First-principles data

| Compound | Theory | Remark | Reaction energy (each species adsorbed separately) [eV] |
|---|---|---|---|
| the reaction CH3I* → CH3* + I* on Si-terminated tetragonal WSi2(112) | rev-vdW-DF2 | not checked against measurements | -2.19 |